According to transition-state theory on ωB97M-V//r2SCAN+rVV10, the reaction Ru(dmbd)(CO)3 → Ru(dmbd)(CO)2* + CO (Ru(dmbd)(CO)3 = tricarbonyl(2,3-dimethylbutadiene)ruthenium) at a full inhibitor layer of butylphosphonic acid (bound by BuPO3H2 + OH* → PC4H10O3* + H2O; 3.4 per nm²) on amorphous SiO2 surface bearing 4.1 OH groups per nm² (10 Pa gas pressure, 1.45 nm² cell) (remark: not checked against measurements; from a constrained structure, not a true saddle; one patch of a glass that a learned potential made; the slab has a lower form; with estimated vibrations) has a base-10 logarithm of the unimolecular rate constant from the adsorbed state in s⁻¹ at 250 °C of -34.3.
At the transition-state theory on optB88-vdW//r2SCAN+rVV10 level, the reaction [C5H14NSi]* + HfCp(OMe)3 → OMe* + [C5H14NSi]Hf(C5H5)(OMe)2* (HfCp(OMe)3 = (cyclopentadienyl)trimethoxohafnium) at a full inhibitor layer of (dimethylamino)trimethylsilane (bound by SiMe3(NMe2) → SiC5H14N* + ½ H2; 1.9 per nm²) on bare Ru(0001) surface (10 Pa gas pressure, 1.57 nm² cell) (remark: not checked against measurements; an unconfirmed saddle; with estimated vibrations) shows a base-10 logarithm of the unimolecular rate constant from the adsorbed state in s⁻¹ at 250 °C of -10.6.
At the transition-state theory on rev-vdW-DF2//r2SCAN+rVV10 level, the reaction [C5H7O2]* + Hf(OtBu)4 → OtBu* + [C5H7O2]Hf(OtBu)3* (Hf(OtBu)4 = tetrakis(tert-butoxo)hafnium) at a full inhibitor layer of acetylacetone (enol) (bound by Hacac → C5H7O2* + ½ H2; 2.7 per nm²) on bare W(110) surface (10 Pa gas pressure, 1.48 nm² cell) (remark: not checked against measurements; from a constrained structure, not a true saddle; with estimated vibrations) shows a base-10 logarithm of the unimolecular rate constant from the adsorbed state in s⁻¹ at 250 °C of -45.1.
At the transition-state theory on HSE06-D3(BJ)//r2SCAN+rVV10 level, the reaction N-H* + Hf(NMe2)4 → N-Hf(NMe2)3* + HNMe2 (Hf(NMe2)4 = tetrakis(dimethylamido)hafnium) at a full inhibitor layer of butyltrihydroxysilane (bound by Si(nBu)(OH)3 + NH2* → SiC4H11O3* + NH3; 3.4 per nm²), less one molecule per cell, on amorphous Si3N4 film surface with NH2 and NH site densities of 4.3 and 4.3 nm⁻², respectively (10 Pa gas pressure, 1.16 nm² cell) (remark: not checked against measurements; an unconfirmed saddle; its edge-sharing tetrahedra may be unusually reactive; one patch of a glass that a learned potential made; the reference layer relaxed to a lower form; the slab has a lower form; with estimated vibrations) shows a base-10 logarithm of the unimolecular rate constant from the adsorbed state in s⁻¹ at 250 °C of -5.9.
According to transition-state theory on HSE06-D3(BJ)//r2SCAN+rVV10, the reaction Hf(NMe2)4 → HfC8H24N4(H)* (in which the surface's O-H bond parts, with what it took from the surface in brackets; Hf(NMe2)4 = tetrakis(dimethylamido)hafnium) at a full inhibitor layer of methanesulfonic acid (bound by MeSO3H + OH* → CH3SO3* + H2O; 4.2 per nm²) on amorphous HfO2 surface bearing 6.7 OH groups per nm² (10 Pa gas pressure, 1.19 nm² cell) (remark: not checked against measurements; one patch of a glass that a learned potential made; other bonds change too; with estimated vibrations) has a base-10 logarithm of the unimolecular rate constant from the adsorbed state in s⁻¹ at 250 °C of 0.0.
According to transition-state theory on optB88-vdW//r2SCAN+rVV10, the reaction EtOH → C2H5O* + H* (by C-H scission; EtOH = ethanol) on bare Mo(110) surface (10 Pa gas pressure, 1.12 nm² cell) (remark: r2SCAN+rVV10 missed its lab check on sticking probabilities; with estimated vibrations) has a base-10 logarithm of the unimolecular rate constant from the adsorbed state in s⁻¹ at 250 °C of 7.4.
According to transition-state theory on rev-vdW-DF2//r2SCAN+rVV10, the reaction Hf(NEtMe)4 → Hf(NEtMe)3* + NEtMe* (Hf(NEtMe)4 = tetrakis(ethylmethylamido)hafnium) on amorphous Al2O3 surface bearing 7.2 OH groups per nm² (10 Pa gas pressure, 2.22 nm² cell) (remark: this method missed its lab check on sticking probabilities; includes a surface proton's move; one patch of a glass that a learned potential made; the slab has a lower form; with estimated vibrations) has a base-10 logarithm of the unimolecular rate constant from the adsorbed state in s⁻¹ at 250 °C of 4.7.